{"formula": "zinc(II) oxide", "case": "interstitial H atom adjacent to substitutional In on the Zn site", "xc": "r²SCAN", "charge-state transition level (2+/0) referenced to the VBM [eV]": 1.44}
{"formula": "aluminum nitride", "case": "substitutional B on the Al site adjacent to substitutional B on the Al site", "xc": "PBE0", "charge-state transition level (1+/0) referenced to the VBM [eV]": 1.71}